Calculations on K3MnNiO4 (potassium manganese nickel oxide) (space group Cmcm) with PBE+U yield a lattice constant a of 6.236 Å, a lattice constant b of 9.195 Å and a lattice constant c of 10.99 Å.

Calculations on In2Ga5P2Sb5 (space group Cm) with PBEsol yield a volume of 27.4 Å³/atom.

With PET-OMAD-S (machine-learned potential), we obtain for RuNi intermetallic (space group P4/mmm) (sheared by +1.5% between the [001] and [100] axes) (remark: without LO-TO splitting) a highest zone-center phonon frequency of 254 cm-1.

Calculations on ordered MnSe0.5Te0.5 (space group C222) with HSEsol yield a net magnetic moment of 0.00 μB/atom.

Calculations on SnPb2SiO8 (space group Cmm2) with SevenNet-0+D3(BJ) (machine-learned potential) (remark: without LO-TO splitting) yield a highest zone-center phonon frequency of 729 cm-1.

Calculations on ordered Sn0.25Si0.25Ge0.5 (space group P3m1) (17% unlike-species pairs, P3m1 ordering) with PBE yield a formation energy of 0.09 eV/atom.

Calculations on EuSnN2 (europium tin nitride) (space group P3m1) with PBEsol yield a net magnetic moment of 1.68 μB/atom.

With PET-MAD-S 1.6+D3(BJ) (machine-learned potential), we obtain for CuZn2InSe4 (space group I-42m) (remark: without LO-TO splitting) a highest zone-center phonon frequency of 221 cm-1.

With LAK, we obtain for MnFe2Ni9 (space group Cmmm) (-1.5% biaxial strain in the (100) plane) a density of states within about 0.4 eV of the Fermi level of 0.417 states/eV per atom, a spin polarisation near the Fermi level of -36.91 % and a largest spin moment on one atom of 3.593 μB.

Calculations on CoZnAsBr (space group R3m) (+1.2% (0001) biaxial strain) with PET-MAD-S 1.6 (machine-learned potential) yield a volume of 21.1 Å³/atom.

Calculations on In2Al4N3Sb3 (space group P3m1) (4 GPa) with LAK yield a density of states within about 0.4 eV of the Fermi level of 0.241 states/eV per atom.

Calculations on SnSi2C3 (space group I-4m2) (ε_biax = +2.4% in the (001) plane, all other strains zero) with PBE+D3(BJ) yield a theoretical band gap of 1.28 eV.